DFT results

Within HSE06+BSE, tellurium dioxide (TeO2) (No. 43) (-1% strain applied along the [010] axis) is found to have a lowest optically allowed excitonic transition energy of 4.546 eV and an index of refraction n at a wavelength of 589 nm accounting for electron-hole attraction of 2.314. Experimentally, unstrained TeO2 (P41212) has a refractive index of 2.35.